Computed values

monoclinic indium iron tantalum oxide InFeTa2O8 [Cm] / WC (remark: doubtful: it includes the strain energy of another functional's geometry) / E_mix (ref. InTaO4 and FeTaO4, both C2/m) 12.17 meV atom⁻¹